DFT results

monoclinic Cu₂MgMn₂O₆ (#12); r2SCAN+U; total magnetic moment per atom 0.55 μB/atom
CuIn5Te8 (P-42m); r2SCAN+rVV10; volume per atom 34.1 Å³ per atom
orthorhombic RbInO₂ (#33); r²SCAN; shear elastic modulus 18 GPa; Young modulus 48 GPa
Zr2N2Te (P42/nmc), elements: metals; r²SCAN (remark: another defect is cheaper); lowest energy change on exchanging the positions of two dissimilar atoms 9.98 eV
tetragonal LiBaSr₂CuSc₂O₅Te₂ (#119); the study of doping limits (r2SCAN, against HSE06's band edges); EF − EV at the p-type doping limit -0.57 eV; n-type doping limit below the conduction band minimum 2.41 eV
tetragonal ordered BeGe₀.₅Si₀.₅As₂ (#82); HSE06; calculated minimum direct band gap 1.72 eV; calculated E_gap with SO coupling 1.15 eV
Ni5CuZn2N (P4/mmm), (201) surface; the study of adsorption in HSE06 (starting from r2SCAN's structures); nitrogen adsorption energy calculated with the HSE06 hybrid functional -0.41 eV; oxygen adsorption energy calculated with the HSE06 hybrid functional -0.42 eV; HSE06 adsorption energy of N relative to that of O 0.01 eV
trigonal CsGa₃Th₃Te₃ (#162), (0001)-oriented surface; r2SCAN+rVV10; work function Φ 2.74 eV
orthorhombic MoGeSi (#62); LDA; heat of formation -0.39 eV atom⁻¹
tetragonal LaZr₂VO₈ (#121); HSE06; calculated E_gap 3.97 eV
monoclinic FeAlO₃ (#12); r2SCAN+U; largest atom-resolved magnetic moment 3.99 μ_B; Js 0.00 T; FM stabilisation energy against the most favourable competing order -17 meV per magnetic atom; vs experimental value: FeAlO3 (orthorhombic, Pna21): saturation moment per atom = 0.08 μB (powder, approximate, spontaneous magnetization per Fe)
monoclinic Sr₁₂Ca₄BiAs₃Te₁₀ (#6); r2SCAN+rVV10; volume per atom 35.5 Å³ per atom
Ti3W2C4N (R-3m), (01-12) surface; RPBE; E_ads(N) from RPBE -1.17 eV
Ta6Ru7 (P-1); r²SCAN; heat of formation -0.37 eV atom⁻¹
monoclinic Hf₂N₂Po (#11); HSE06; calculated minimum direct band gap 1.52 eV; calculated E_gap with SO coupling 0.60 eV
monoclinic Cs₂SbOF₅ (#8); HSE06; calculated E_gap 5.06 eV
rhombohedral Li₃Ca₃Nd₃Mg₁₆Zn₄ (#160), H in an interstitial position; r²SCAN (remark: in a cell of 29 atoms); binding energy for single-H insertion 0.93 eV; lattice volume expansion due to a single hydrogen interstitial 1.2 Å3
orthorhombic ordered MgSe₀.₅S₀.₅ (#62); r²SCAN; D_calc 2.70 g/cm^3; energy relative to competing phases 50 meV per atom; cohesive energy (E_coh) 3.75 eV atom⁻¹
tetragonal KTlI₄ (#107); HSE06; calculated minimum direct band gap 2.15 eV
tetragonal RaBaCuScO₃Te (#129), (001)-oriented surface; HSE06, as a correction to r2SCAN+rVV10 (remark: about 1.0 eV more on a face of like energy); ionisation potential at the HSE06 level 2.47 eV; electron affinity χ of the lowest-energy surface calculated with HSE06 0.39 eV
tetragonal Na₅Bi₄S₉ (#139), (112)-oriented surface; r2SCAN+rVV10; surface energy 0.45 J/m^2
triclinic La₇YBi₇IO₃₂ (#1), spin-unpolarized; r²SCAN; D_calc 7.46 g/cm^3; cohesive energy (E_coh) 5.02 eV atom⁻¹
rhombohedral KTiO₂ (#166), (101̄1)-oriented surface; r²SCAN; surface energy 0.62 J/m^2
hexagonal La₃ZnGaS₇ (#173), (101̄0)-oriented surface, against: water; r2SCAN+rVV10; ionization potential (semilocal DFT) 5.62 eV; semi-local DFT electron affinity (EA) 3.07 eV
monoclinic PdHfF₈ (#15); r2SCAN+rVV10; heat of formation -2.66 eV atom⁻¹
tetragonal VCr₂ (#139), (114)-oriented surface; r²SCAN; work function Φ 3.80 eV
orthorhombic Sc₄GeS₂ (#63); r2SCAN+rVV10; shear elastic modulus 53 GPa; Young modulus 135 GPa
BeAu2O4 (P4/nmm); r2SCAN+rVV10; shear elastic modulus 55 GPa; Young modulus 146 GPa
InTaSe2 (P-6m2), (0001) surface; r²SCAN; r2SCAN-calculated energy of nondissociative adsorption of CO₂ -0.06 eV
rhombohedral FeGa (#166); r²SCAN; calculated E_gap 0.00 eV
Sr2Al(PO4)(OH)4 (I-4); HSE06; calculated E_gap 6.84 eV
KNaB2Te2O10 (Pna21), neutral O vacancy, O-rich; r²SCAN; formation energy 1.90 eV